{"formula": "WTa₃O₈", "sg": "Cmmm", "case": "ε_biax = +2% in the (001) plane", "xc": "PBE", "density of states within about 0.4 eV of the Fermi level [states/eV per atom]": 0.426, "energy relative to the unstrained cell [meV/atom]": 13.44, "mean in-plane stress, positive in tension [GPa]": 9.499}
{"formula": "HfZrN₂", "sg": "P3̄m1", "case": "P3̄m1 ordered phase, 12% dissimilar pairs", "xc": "revPBE", "density of states within about 0.4 eV of the Fermi level [states/eV per atom]": 0.269, "energy relative to the P3m1 order [meV/atom]": 0.959}
{"formula": "Sn3PbGe4Si4", "sg": "Cm", "case": "+1% uniaxial strain along [010]", "xc": "vdW-DF-C09", "density of states within about 0.4 eV of the Fermi level [states/eV per atom]": 0.060}
{"formula": "NbW₂MoS₈", "sg": "Pmm2", "case": "ε_biax = +2% in the (010) plane", "xc": "PBE+D3(BJ)", "density of states within about 0.4 eV of the Fermi level [states/eV per atom]": 0.233, "energy relative to the unstrained cell [meV/atom]": 11.22, "mean in-plane stress, positive in tension [GPa]": 5.158}
{"formula": "Nb₃VSe₈", "sg": "P3m1", "case": "+3.38% shear deformation between [0001] and [11̄00]", "xc": "PBE", "density of states within about 0.4 eV of the Fermi level [states/eV per atom]": 0.638, "spin polarisation near the Fermi level [%]": -6.82, "largest spin moment on one atom [μB]": 1.216}
{"formula": "Hf₃Zr₃AlGe", "sg": "R3̄", "xc": "PBEsol", "density of states within about 0.4 eV of the Fermi level [states/eV per atom]": 1.100}
{"formula": "W₃MoS₂Te₆", "sg": "Pm", "xc": "LDA", "density of states within about 0.4 eV of the Fermi level [states/eV per atom]": 0.313}
{"formula": "SnReS2Se2", "sg": "P3m1", "case": "-2% biaxial strain in the (0001) plane", "xc": "PBE+D3(BJ)", "density of states within about 0.4 eV of the Fermi level [states/eV per atom]": 0.565, "energy relative to the unstrained cell [meV/atom]": 9.043, "mean in-plane stress, positive in tension [GPa]": -2.838}